Calculated properties

When La3AuCu2 (P4/mmm) (constrained to the La3AuZn2 lattice) is calculated with HSE06 (remark: doubtful), the density of states N(E) averaged over approximately EF ± 0.2 eV is 0.709 states/eV per atom.
When SrCa3Zn2 (P4/mmm) is calculated with WC, the density of states N(E) averaged over approximately EF ± 0.2 eV is 0.833 states/eV per atom.
When Ba2NbS2Se2 (I4/mmm) is calculated with HSE06, the density of states N(E) averaged over approximately EF ± 0.2 eV is 0.439 states/eV per atom.
When LuCoIrGe2 (I-4m2) is calculated with r2SCAN, the density of states N(E) averaged over approximately EF ± 0.2 eV is 0.357 states/eV per atom.
When Sc3ZnC (P63/m) (constrained to the Sc3ZnO lattice) is calculated with vdW-DF3-opt1, the density of states N(E) averaged over approximately EF ± 0.2 eV is 0.702 states/eV per atom.
When NiAl (Pmmn) is calculated with HSE06, the density of states N(E) averaged over approximately EF ± 0.2 eV is 0.322 states/eV per atom and the mean Fermi speed is 7.653 10⁵ m/s.
We ran r2SCAN+D3(BJ)-ATM+SOC on Ti4ZnInO2 (P-6m2) (-1.2% biaxial strain in the (10-10) plane) and found that its density of states N(E) averaged over approximately EF ± 0.2 eV is 0.641 states/eV per atom, its energy relative to the unstrained structure is 3.198 meV atom⁻¹ and its mean in-plane stress (negative in compression) is -3.308 GPa.
When δ-AuSn (P63/mmc) (+1% strain along [0001], no Poisson relaxation) is calculated with PBEsol, the density of states N(E) averaged over approximately EF ± 0.2 eV is 0.332 states/eV per atom, the mean Fermi speed is 11.51 10⁵ m/s, the energy relative to the unstrained structure is 1.222 meV atom⁻¹ and the uniaxial stress σ (positive in tension) is 1.644 GPa.
When LaNi3Zn2 (Cmmm) is calculated with LDA, the density of states N(E) averaged over approximately EF ± 0.2 eV is 0.641 states/eV per atom.
When GeSiC (P3m1) (external pressure of 12 GPa) is calculated with r2SCAN+SOC, the density of states N(E) averaged over approximately EF ± 0.2 eV is 0.177 states/eV per atom.
We ran r2SCAN on Sr2MoWO6 (P-1) and found that its density of states N(E) averaged over approximately EF ± 0.2 eV is 0.400 states/eV per atom.
When Ta2VCo2Cu (C2/m) is calculated with PBEsol, the density of states N(E) averaged over approximately EF ± 0.2 eV is 1.121 states/eV per atom, the shear modulus (VRH average) is 112.5 GPa, the E_VRH is 292.2 GPa, the isotropic Poisson ratio (VRH) is 0.298, the longitudinal sound velocity vl (polycrystalline) is 5.568 km/s and the shear sound speed (polycrystalline) is 2.986 km/s.
We ran HISS on TiCuZn (P4mm) (on the lattice of TiRhZn) and found that its density of states N(E) averaged over approximately EF ± 0.2 eV is 0.312 states/eV per atom, its spin polarization near the Fermi level is -1.48 % and its largest atomic spin magnetic moment is 1.171 μ_B.
We ran r2SCAN on Y4AsBiSb2 (Cmmm) (-3.6% (001) biaxial strain, out-of-plane dimension fixed) and found that its density of states N(E) averaged over approximately EF ± 0.2 eV is 0.123 states/eV per atom, its energy relative to the unstrained structure is 40.74 meV atom⁻¹ and its mean in-plane stress (negative in compression) is -6.768 GPa.
When Ru3AgCu2 (P4/mmm) is calculated with SG4, the density of states N(E) averaged over approximately EF ± 0.2 eV is 1.415 states/eV per atom.
When rock-salt TiN (Fm-3m) is calculated with r2SCAN, the density of states N(E) averaged over approximately EF ± 0.2 eV is 0.408 states/eV per atom and the mean Fermi speed is 7.259 10⁵ m/s.
We ran r2SCAN on BaRuIrAs2 (I-4m2) and found that its density of states N(E) averaged over approximately EF ± 0.2 eV is 0.413 states/eV per atom, its unscreened plasma energy averaged over polarisation directions is 3.339 eV, its intraband plasma energy for polarisation parallel to the basal plane is 3.738 eV, its Drude plasma frequency for light polarized along c is 2.346 eV, its direction-averaged ρλ is 21.35 10⁻¹⁶ Ω m² and its ρλ perpendicular to the c-axis is 17.79 10⁻¹⁶ Ω m².
We ran SOGGA on Ba2Mn3As2O2 (I-4m2) and found that its density of states N(E) averaged over approximately EF ± 0.2 eV is 0.423 states/eV per atom, its spin polarization near the Fermi level is -39.77 % and its largest atomic spin magnetic moment is 3.859 μ_B.
We ran r2SCAN+rVV10 on CaAu2Si2 (I4/mmm) (constrained to the CaAu2Ge2 lattice) and found that its density of states N(E) averaged over approximately EF ± 0.2 eV is 0.277 states/eV per atom.
We ran r2SCAN on Zr2CoIr3In2 (C222) and found that its density of states N(E) averaged over approximately EF ± 0.2 eV is 0.282 states/eV per atom.
When LaNi2Sn (R-3m) is calculated with MS-PBEl, the density of states N(E) averaged over approximately EF ± 0.2 eV is 0.795 states/eV per atom and the mean Fermi speed is 3.858 10⁵ m/s.
We ran TM on B11 TiAu and found that its density of states N(E) averaged over approximately EF ± 0.2 eV is 0.511 states/eV per atom and its mean Fermi speed is 4.016 10⁵ m/s.
We ran r2SCAN on Ta4ON (I-4m2) (constrained to the Ta4CN lattice) and found that its density of states N(E) averaged over approximately EF ± 0.2 eV is 0.412 states/eV per atom, its unscreened plasma energy averaged over polarisation directions is 4.622 eV, its intraband plasma energy for polarisation parallel to the basal plane is 4.827 eV, its Drude plasma frequency for light polarized along c is 4.181 eV, its direction-averaged ρλ is 12.76 10⁻¹⁶ Ω m² and its ρλ perpendicular to the c-axis is 12.40 10⁻¹⁶ Ω m².
We ran PBEsol on YRhIn2 (Cmcm) (remark: doubtful) and found that its density of states N(E) averaged over approximately EF ± 0.2 eV is 0.542 states/eV per atom.